Simulation summary

| formula | system | functional | remark | result |
|---|---|---|---|---|
| (V_O + Cl) near the interface of monolayer MoS2 with an overlying amorphous Al2O3 film | a-Al2O3 side of interface 1, d = 1.5 Å | r2SCAN+rVV10 | one site in one model; not checked against measurements | binding energy with respect to atomic Cl (positive = exothermic binding), q = +1 → +1 5.57 eV |
| oxygen-vacancy–chlorine complex near the interface of an amorphous HfO2 film on amorphous SiO2 | a-HfO2 side of interface 1, d = 1.2 Å | HISS | one site in one model; not checked against measurements | binding energy with respect to atomic Cl (positive = exothermic binding), q = 0 → 0 3.73 eV; energy required to remove the Cl atom to a free atom, with the Fermi level at the CBM of amorphous HfO2 4.68 eV |